Calculations on a nanosheet of W$_{2}$MoS$_{4}$Se$_{2}$ (-1.5% biaxial strain in its plane) with PET-OMat-S (machine-learned potential) yield a strain energy E$_{s}$ of 6.428 meV/atom and a mean normal membrane stress (tension positive) of -2.309 N/m.

With MACE-MPA-0 (machine-learned potential), we obtain for cubic ZrO$_{2}$ a Hill shear modulus of 81.95 GPa, a Hill-averaged Young's modulus of 219.9 GPa, a C$_{11}$ of 509.4 GPa, a C$_{12}$ of 91.94 GPa, a C$_{44}$ of 38.58 GPa and a Hill-averaged Poisson ratio of 0.341. As measured, it has a Young's modulus of 200 GPa (cubic, ceramic, 293 K), a C11 of 410 GPa (cubic, single crystal), a C12 of 110 GPa (cubic, single crystal), a C44 of 60 GPa (cubic, single crystal, Y2O3-stabilised, 4-20 wt% Y2O3) and a Poisson's ratio of 0.31 (cubic, 298 K). As measured, ZrO2 (monoclinic, P21/c) has a shear modulus of 97 GPa (polycrystal, extrapolated to zero porosity).

With PET-MAD-S 1.6 (machine-learned potential), we obtain for ordered K$_{0.5}$Na$_{0.5}$I (R$\bar{3}$m) (-3% biaxial strain in the (0001) plane) a lowest zone-center optical phonon frequency (negative if imaginary) of 55.62 cm-1.

Calculations on HS (P41212) with r2SCAN+D3(BJ) yield a volumetric mass density of 1.735 g/cm3, a mean nearest-neighbor separation of 1.354 Å, a cell parameter a of 4.310 Å, a unit-cell parameter c of 13.63 Å and a d$_{avg}$ (S site to first-shell neighbours) of 1.354 Å.

With PBE+D3(BJ), we obtain for trigonal Se (P3221) (+3% uniaxial strain along [11-20]) a cell parameter a of 4.065 Å, a unit-cell parameter c of 5.106 Å, a volumetric mass density of 5.285 g/cm3, a mean nearest-neighbor separation of 2.437 Å, a shortest Se–X distance (X in the first shell) of 2.437 Å and a d$_{max}$ from Se to its first coordination shell of 2.444 Å. Experimentally, unstrained Se (hexagonal A8, P3121) has a = 4.366, c = 4.954 Å. Experimentally, unstrained Se (metallic, P3121) has a density of 4.79 g/cm³ (298 K).

Calculations on stannite Cu$_{2}$ZnGeSe$_{4}$ (I$\bar{4}$2m) (at 4 GPa) with PBE0 yield a calculated bandgap energy of 1.68 eV. Measurements on Cu2ZnGeSe4 (phase not stated) at ambient pressure find a band gap of 1.63 eV (direct).

Calculations on AuGa2 (Fm-3m) with PW91+SOC yield an electronic DOS in a window of about ±0.2 eV centered on the Fermi energy of 0.334 states/eV per atom and a Fermi velocity averaged over the Fermi surface of 10.55 10⁵ m/s.

With GGA-PBEsol, we obtain for SrCaAsBr (P4/mmm) a volumetric mass density of 4.124 g/cm3, a mean nearest-neighbor separation of 3.033 Å, a cell parameter a of 4.330 Å, a unit-cell parameter c of 6.067 Å and a ⟨d⟩ from the Ca site to its 2 NNs of 3.033 Å.

Calculations on Y$_{2}$LuScO$_{6}$ (R3) (R3 order with 23% unlike pairs) with SevenNet-l3i5 (machine-learned potential) yield a formation enthalpy of -3.54 eV atom⁻¹.

Calculations on FePt (Pm$\bar{3}$m) with GGA-PBEsol (remark: not the ground state) yield an electronic DOS in a window of about ±0.2 eV centered on the Fermi energy of 1.385 states/eV per atom, a Fermi velocity averaged over the Fermi surface of 3.084 10⁵ m/s, a spin polarization around the Fermi energy of -81.74 % and a largest atomic spin magnetic moment of 2.930 μB. When FePt (CuAuI type, P4/mmm) is measured, the ordered moment is 2.8 μB (for Fe, 300 K, atomically ordered).

Calculations on MnS (R$\bar{3}$m) with PBE+rVV10L+U yield a largest atomic spin magnetic moment of 4.528 μB. As measured, MnS (α, Fm-3m) has an ordered moment of 5 μB (for Mn, low temperature, neutron diffraction).

With r2SCAN+rVV10, we obtain for BiAs (R3m) (on the lattice of SbAs) a calculated bandgap energy of 0.00 eV.

Calculations on Na$_{2}$SnCl$_{6}$ (Fm$\bar{3}$m) with TPSS yield a calculated lowest direct bandgap of 2.644 eV.

Calculations on Ba$_{2}$TiVS$_{6}$ (P$\bar{3}$m1) (+0.75% uniaxial strain along [11-20]) with GGA-PBEsol yield a ⟨ε$_{⊥}$⟩ of -0.185 %.

With GGA-PBE, we obtain for InCuO (Aem2) a calculated bandgap energy of 0.00 eV.

Calculations on WMo7N8 (P3m1) with GGA-PBEsol yield an electronic DOS in a window of about ±0.4 eV centered on the Fermi energy of 0.399 states/eV per atom.